{"compound": "TaCl5* → TaCl4* + Cl* on Si-terminated TaSi2(10-12) with 7.9 Cl nm⁻² preadsorbed", "system": "in-plane cell area 1.53 nm²", "method": "rev-vdW-DF2", "remark": "this method missed its lab check on clean surfaces' barriers; the layer has a lower arrangement that the search missed; the saddle has no imaginary mode on a rigid slab; the surface itself rearranges; counts from the reactant's rearranged layer; the top may be too high, as its layer is in a higher form than the reactant's; may include a further rebuilding of the surface; it binds differently on the clean surface", "ΔEa,app (covered − clean), with gas-phase reference states [eV]": 2.92}
{"compound": "surface reaction Ni(CH2CHCH2)2(ads) → Ni(CH2CHCH2)(CH2CHCH)(ads) + H(ads) on NiAl(110) (Al/Ni termination, Al precoverage 12.8 nm⁻²)", "system": "in-plane cell area 0.94 nm²", "method": "r2SCAN+rVV10//rev-vdW-DF2", "remark": "the same calculation in rev-vdW-DF2 missed its lab check on clean surfaces' barriers; the surface itself rearranges; it binds differently on the clean surface", "ΔEa,app (covered − clean), with gas-phase reference states [eV]": -0.56}
{"compound": "the reaction Co(tmeda)Cl2* → Co(tmeda)Cl* + Cl* on Si-terminated CoSi2(111) precovered with 8.1 Cl per nm²", "system": "1.49 nm² cell, tmeda: tetramethylethylenediamine", "method": "rev-vdW-DF2", "remark": "this method missed its lab check on clean surfaces' barriers; the barrier may be far too high, as the path may not begin at the reactant's lowest pose; the surface itself rearranges; the clean surface was searched harder than the layer; only an estimate, as no saddle converged; it binds differently on the clean surface", "ΔEa,app (covered − clean), with gas-phase reference states [eV]": 3.23}
{"compound": "decomposition of surface-bound RhCl(CO)2 to surface-bound Rh(CO)2 and Cl on Si-terminated MnP-type RhSi(011) (b < a < c) bearing an I precoverage of 7.6 per nm²", "system": "in-plane cell area 1.58 nm²", "method": "RPBE//rev-vdW-DF2", "remark": "the saddle is mainly another motion than the bond's breaking; it binds differently on the clean surface", "ΔEa,app (covered − clean), with gas-phase reference states [eV]": 3.11}
{"compound": "reaction Ru(CO)* → Ru* + CO* on Al-terminated RuAl(100) precovered with 16.7 O per nm²", "system": "in-plane cell area 1.07 nm²", "method": "optB88-vdW//rev-vdW-DF2", "remark": "the same calculation in rev-vdW-DF2 missed its lab check on clean surfaces' barriers; the layer has a lower arrangement that the search missed; the surface itself rearranges; counts from the reactant's rearranged layer; the top may be too high, as its layer is in a higher form than the reactant's; only an estimate, as no saddle converged", "ΔEa,app (covered − clean), with gas-phase reference states [eV]": 0.70}
{"compound": "CH3OH* → CH2OH* + H* on Ru(10-15) at a DMPD precoverage of 1.2 nm⁻²", "system": "1.69 nm² cell, dmpd: 2,4-dimethylpentadienyl", "method": "r2SCAN+rVV10//rev-vdW-DF2", "remark": "the same calculation in rev-vdW-DF2 missed its lab check on clean surfaces' barriers; the clean surface's cell may differ in width", "ΔEa,app (covered − clean), with gas-phase reference states [eV]": 0.27}
{"compound": "SiH4* + Cl* → SiH3* + HCl* at the Si-terminated (110) facet of Mo3Si with 8.9 Cl per nm² already preadsorbed", "system": "in-plane cell area 1.35 nm²", "method": "r2SCAN+rVV10//rev-vdW-DF2", "remark": "the same calculation in rev-vdW-DF2 missed its lab check on clean surfaces' barriers; the layer rearranges into a higher form than its reference, and a lower one may exist; it binds differently on the clean surface", "ΔEa,app (covered − clean), with gas-phase reference states [eV]": 3.22}
{"compound": "reaction NiCp(NO)* + H* → Ni(NO)* + CpH* on Si-terminated NiSi2(111) precovered with 7.8 H per nm²", "system": "in-plane cell area 1.15 nm²", "method": "r2SCAN+rVV10//rev-vdW-DF2", "remark": "the same calculation in rev-vdW-DF2 missed its lab check on clean surfaces' barriers; the surface itself rearranges; the layer rearranges into a higher form than its reference, and a lower one may exist; the clean surface was searched harder than the layer; DFT didn't follow the whole path; it binds differently on the clean surface", "ΔEa,app (covered − clean), with gas-phase reference states [eV]": 0.85}
{"compound": "N2O* → NO* + N* on Mo(110) precovered with 8.9 Cl/nm²", "system": "in-plane cell area 1.12 nm²", "method": "RPBE//rev-vdW-DF2", "remark": "the layer rearranges into a higher form than its reference, and a lower one may exist; the clean surface's value is doubtful", "ΔEa,app (covered − clean), with gas-phase reference states [eV]": 2.14}
{"compound": "SiHCl3* dissociation to SiCl3* and H* on the Ni/Si-terminated NiSi(111) surface at a preadsorbed Cl coverage of 6.9 nm⁻²", "system": "in-plane cell area 1.16 nm²", "method": "r2SCAN+rVV10//rev-vdW-DF2", "remark": "the same calculation in rev-vdW-DF2 missed its lab check on clean surfaces' barriers; the barrier may be too high, as the path starts above the reactants' lowest state; the layer rearranges into a higher form than its reference, and a lower one may exist; it binds differently on the clean surface", "ΔEa,app (covered − clean), with gas-phase reference states [eV]": 0.86}
{"compound": "reaction H2* → 2 H* on Al/Rh-terminated RhAl(110) precovered with 15.8 Al per nm²", "system": "in-plane cell area 1.01 nm²", "method": "optB88-vdW//rev-vdW-DF2", "remark": "the same calculation in rev-vdW-DF2 missed its lab check on clean surfaces' barriers; the surface itself rearranges; it binds differently on the clean surface", "ΔEa,app (covered − clean), with gas-phase reference states [eV]": 1.21}
{"compound": "the reaction ScBr3* → ScBr2* + Br* on Al/Sc-terminated Al3Sc(111) precovered with 3.4 CH3CH(CH2)CH3 per nm²", "system": "1.16 nm² cell", "method": "optB88-vdW//rev-vdW-DF2", "remark": "the same calculation in rev-vdW-DF2 missed its lab check on clean surfaces' barriers; the barrier may be too high, as the path starts above the reactants' lowest state; the saddle has no imaginary mode on a rigid slab; the layer rearranges into a higher form than its reference, and a lower one may exist", "ΔEa,app (covered − clean), with gas-phase reference states [eV]": 1.51}
{"compound": "surface reaction N2H4(ads) → 2 NH2(ads) on Ir(111) with 1.9 preadsorbed Cp ligands per nm²", "system": "in-plane cell area 1.61 nm²", "method": "RPBE//rev-vdW-DF2", "remark": "the layer has a lower arrangement that the search missed; the clean surface's cell may differ in width", "ΔEa,app (covered − clean), with gas-phase reference states [eV]": 0.65}
{"compound": "reaction Al(CH3)2Cl* → Al(CH3)2* + Cl* on Al-terminated γ-TiAl(110) precovered with 7.3 Br per nm²", "system": "in-plane cell area 1.37 nm²", "method": "RPBE//rev-vdW-DF2", "remark": "the layer has a lower arrangement that the search missed; the surface itself rearranges; may include a further rebuilding of the surface; it binds differently on the clean surface", "ΔEa,app (covered − clean), with gas-phase reference states [eV]": 0.64}
{"compound": "reaction Cu(Me-amd)* → Cu(CH3NC(CH3)NCH2)* + H* on Al-terminated θ-CuAl2(001) precovered with 21.9 Cu per nm²", "system": "1.46 nm² cell, Me-amd: N,N'-dimethylacetamidinate", "method": "r2SCAN+rVV10//rev-vdW-DF2", "remark": "the same calculation in rev-vdW-DF2 missed its lab check on clean surfaces' barriers; the layer has a lower arrangement that the search missed; the surface itself rearranges; counts from the reactant's rearranged layer; the top may be too high, as its layer is in a higher form than the reactant's; the layer is metastable; the clean surface was searched harder than the layer; the clean surface's value is doubtful", "ΔEa,app (covered − clean), with gas-phase reference states [eV]": 0.03}
{"compound": "reaction Ti(N(CH3)2)4* → Ti(N(CH3)2)3* + N(CH3)2* on Si-terminated C54-TiSi2(111) precovered with 7.7 CH3 per nm²", "system": "in-plane cell area 1.82 nm²", "method": "rev-vdW-DF2", "remark": "this method missed its lab check on clean surfaces' barriers; the barrier may be too high, as the path starts above the reactants' lowest state; the surface itself rearranges; the layer rearranges into a higher form than its reference, and a lower one may exist; the clean surface was searched harder than the layer; it binds differently on the clean surface", "ΔEa,app (covered − clean), with gas-phase reference states [eV]": 3.30}
{"compound": "reaction IrCl(CO)3* → IrCl(CO)2* + CO* on Si-terminated IrSi(011) (axes b < a < c) precovered with 3.8 N(CH3)2 per nm²", "system": "in-plane cell area 1.57 nm²", "method": "r2SCAN+rVV10//rev-vdW-DF2", "remark": "the same calculation in rev-vdW-DF2 missed its lab check on clean surfaces' barriers; the saddle has no imaginary mode on a rigid slab; it binds differently on the clean surface; the top lies below the separated reactants or products", "ΔEa,app (covered − clean), with gas-phase reference states [eV]": 0.53}
{"compound": "SiH3N(CH3)2(a) → N(CH3)2(a) + SiH3(a) on Si-terminated NbSi2(10-12) with 7.8 adsorbed CH3 per nm²", "system": "in-plane cell area 1.53 nm²", "method": "RPBE//rev-vdW-DF2", "remark": "the saddle has no imaginary mode on a rigid slab; the surface itself rearranges; the layer rearranges into a higher form than its reference, and a lower one may exist; may include a further rebuilding of the surface; it binds differently on the clean surface", "ΔEa,app (covered − clean), with gas-phase reference states [eV]": 3.05}
{"compound": "reaction Rh(EtCp)(cod)* → Rh(cyclo[CCH2CH2CHCHCH2CH2CH])(EtCp)* + H* on Rh(211) precovered with 7.9 NH per nm²", "system": "1.78 nm² cell, cod: 1,5-cyclooctadiene", "method": "rev-vdW-DF2", "remark": "this method missed its lab check on clean surfaces' barriers; it binds differently on the clean surface", "ΔEa,app (covered − clean), with gas-phase reference states [eV]": 2.46}
{"compound": "reaction H2* → 2 H* on Ru/Si-terminated CsCl-type RuSi(110) precovered with 14.4 H per nm²", "system": "in-plane cell area 0.97 nm²", "method": "r2SCAN+rVV10//rev-vdW-DF2", "remark": "the same calculation in rev-vdW-DF2 missed its lab check on clean surfaces' barriers; getting through the layer probably has a higher barrier; it binds differently on the clean surface; the top lies below the separated reactants or products", "ΔEa,app (covered − clean), with gas-phase reference states [eV]": 0.18}
{"compound": "the reaction SiH3N(CH3)2* → SiH2N(CH3)2* + H* on Si-terminated PtSi(011) (axes b < a < c) precovered with 3.8 N(CH3)2 per nm²", "system": "1.58 nm² cell", "method": "optB88-vdW//rev-vdW-DF2", "remark": "the same calculation in rev-vdW-DF2 missed its lab check on clean surfaces' barriers; it binds differently on the clean surface", "ΔEa,app (covered − clean), with gas-phase reference states [eV]": 0.88}
{"compound": "the reaction MoH2Cp2* → MoHCp2* + H* on Si-terminated tetragonal MoSi2(112) precovered with 3.6 N(CH3)2 per nm²", "system": "1.65 nm² cell", "method": "rev-vdW-DF2", "remark": "this method missed its lab check on clean surfaces' barriers; it binds differently on the clean surface", "ΔEa,app (covered − clean), with gas-phase reference states [eV]": 1.22}
{"compound": "surface reaction SiCl4* → SiCl3* + Cl* on nickel-terminated δ-Ni2Si(100) (axes b < a < c) precovered with 15.3 silicon atoms/nm²", "system": "in-plane cell area 1.05 nm²", "method": "optB88-vdW//rev-vdW-DF2", "remark": "the same calculation in rev-vdW-DF2 missed its lab check on clean surfaces' barriers; it binds differently on the clean surface; the clean surface's value is doubtful", "ΔEa,app (covered − clean), with gas-phase reference states [eV]": 0.65}
{"compound": "the reaction Co(Me-amd)2* → Co(CH3NC(CH3)NCH2)(Me-amd)* + H* on Co/Si-terminated CoSi(100) precovered with 2.6 Me-amd per nm²", "system": "1.56 nm² cell, Me-amd: N,N'-dimethylacetamidinate", "method": "rev-vdW-DF2", "remark": "this method missed its lab check on clean surfaces' barriers; the surface itself rearranges; the layer rearranges into a higher form than its reference, and a lower one may exist; the clean surface was searched harder than the layer; it binds differently on the clean surface", "ΔEa,app (covered − clean), with gas-phase reference states [eV]": 3.70}
{"compound": "the reaction TiF4* → TiF3* + F* on Al-terminated Al3Ti(110) precovered with 15.0 F per nm²", "system": "1.4 nm² cell", "method": "optB88-vdW//rev-vdW-DF2", "remark": "the same calculation in rev-vdW-DF2 missed its lab check on clean surfaces' barriers; the layer has a lower arrangement that the search missed; the surface itself rearranges; the layer rearranges into a higher form than its reference, and a lower one may exist; may include a further rebuilding of the surface; a lower path, on which other bonds change too, may exist; only an estimate, as no saddle converged; it binds differently on the clean surface", "ΔEa,app (covered − clean), with gas-phase reference states [eV]": 3.33}
{"compound": "AlCl3* → AlCl2* + Cl* on Al/Co-terminated CoAl(110) with 6.6 Cl/nm² preadsorbed", "system": "in-plane cell area 0.91 nm²", "method": "rev-vdW-DF2", "remark": "this method missed its lab check on clean surfaces' barriers; the saddle has no imaginary mode on a rigid slab; the layer rearranges into a higher form than its reference, and a lower one may exist", "ΔEa,app (covered − clean), with gas-phase reference states [eV]": 1.34}